At the r2SCAN+rVV10 level, Tl<sub>2</sub>TeI<sub>6</sub> [P2<sub>1</sub>/c] shows an energy separation ΔE to the next valence band of 0.02 eV.

According to r2SCAN+rVV10, C10H14Cl2N2O2Pd [P-1] has an energy separation ΔE to the next valence band of 0.08 eV.

According to r2SCAN, LaAgCdF6 [P42nm] has an energy separation ΔE to the next valence band of 0.00 eV.

At the r2SCAN level, Na2ZrF6 [P21/c] shows an energy separation ΔE to the next valence band of 0.00 eV.

At the r2SCAN+rVV10 level, NaCuI2Br6 [P-1] shows an energy separation ΔE to the next valence band of 0.16 eV.

According to r2SCAN+rVV10, C<sub>15</sub>H<sub>17</sub>N<sub>3</sub>OS [P-1] has an energy separation ΔE to the next valence band of 0.58 eV.

At the r2SCAN+rVV10 level, C16H13N3O [Pc] shows an energy separation ΔE to the next valence band of 0.00 eV.

At the r2SCAN+rVV10 level, C10H10Na2O8S2 [P21/c] shows an energy separation ΔE to the next valence band of 0.00 eV.

According to r2SCAN+rVV10, CsNa2CuS2 [I4/mmm] has an energy separation ΔE to the next valence band of 0.00 eV.

At the r2SCAN+rVV10 level, W<sub>2</sub>RuTe<sub>4</sub> [P1] shows an energy separation ΔE to the next valence band of 0.07 eV.

According to r2SCAN+rVV10, ScMgCsI<sub>6</sub> [P312] has an energy separation ΔE to the next valence band of 0.00 eV.

According to r2SCAN+rVV10, Tl2AcScTe4 [P2/m] has an energy separation ΔE to the next valence band of 0.87 eV.